Compound; Space group; Case; Theory; Remark; Result
zinc-blende SiGe; F4̄3m; H interstitial, an ordered alloy, charge -1, C3v symmetry, local vibrational mode: the 2nd highest of 3, a bend or wag of H across its bond to Si, 2-fold degenerate; DFT-r2SCAN; -; "H→D isotope shift of the defect's harmonic vibrational frequency -229.4 cm-1; ratio of harmonic wavenumbers before and after replacing the H atom in the defect with deuterium 1.396"
the reaction CHOH* → CH* + OH* on Ni/Si-terminated NiSi(111); -; -; optB88-vdW//rev-vdW-DF2; not checked against measurements; reaction energy with each species adsorbed separately -1.70 eV
RuTa; P4/mmm; r2SCAN structure; DFT-r2SCAN; the lattice has imaginary phonons at 295 K in one or more functionals; "areal ballistic conductance for transport normal to the (001) plane 1.36 ×10¹⁵ S/m²; areal ballistic conductance for transport normal to the (100) plane 1.08 ×10¹⁵ S/m²; areal ballistic conductance for transport normal to the (110) plane 1.10 ×10¹⁵ S/m²; areal ballistic conductance for transport normal to the (101) plane 1.29 ×10¹⁵ S/m²; areal ballistic conductance for transport normal to the (111) plane 1.26 ×10¹⁵ S/m²"
non-crystalline Si₃N₄ with 4.3 surface NH₂ and 4.3 surface NH per square nanometer; -; "reaction [C2H3O2]* + HfCp2Me2 → Me* + [C2H3O2]Hf(C5H5)2Me (HfCp2Me2 = bis(cyclopentadienyl)dimethylhafnium) at a full inhibitor layer of acetic acid (bound by AcOH + NH2* → C2H3O2* + NH3; 4.3 per nm²), less one molecule per cell,, 1.16 nm² cell"; optB88-vdW//r²SCAN+rVV10; "not checked against measurements; its edge-sharing tetrahedra may be unusually reactive; one patch of a glass that a learned potential made; the slab has a lower form"; "ΔE‡ relative to the separated reactants 0.99 eV; energy barrier with respect to the adsorbed state 2.12 eV; energy of the adsorbed products relative to the separated reactants -1.75 eV; reaction energy from the separated reactants to the separated products -0.81 eV"
cyclo-C(CHC)CCCHCH_ads at the Ru(101̄5) surface; -; -; RPBE//rev-vdW-DF2; the same calculation in rev-vdW-DF2 missed its lab check; E_form using CH₄ gas and H₂ gas as references 9.20 eV
lone Ag atom on a substrate-free pristine hexagonal bilayer SiO₂ membrane; -; -; HSE06+rVV10 on r²SCAN+rVV10 geometries; the same calculation in r2SCAN+rVV10 missed its lab check; "binding strength at the deepest site, measured from the isolated atom (positive if bound) 0.10 eV; transition-state energy for penetration relative to the free atom 0.53 eV"
ZnO (hexagonal, P63mc) with 6.25% F occupancy on the O site (2.6×10²¹ cm⁻³); -; periodic array of neutral dopants, at the undoped r2SCAN lattice, no spin-orbit coupling; LAK on r²SCAN geometries; the same calculation in HSE06 missed its lab check; "m*_opt ∥ c (undoped host, rigid bands, same n) 0.567 m₀; optical effective mass for E ⊥ c (pure host, rigid bands, equal electron count) 0.586 m₀"
gaseous Cu(dmap)2; -; name: bis(1-dimethylamino-2-propoxo)copper; ωB97M-V//ωB97X-D3(BJ); -; "copper 3d content of the orbital containing the added electron in the rearranged negative ion 54 %; oxygen 2p content of the orbital containing the added electron in the rearranged negative ion 34 %; RMS radius of the excess-electron orbital in the rearranged anion 1.7 Å"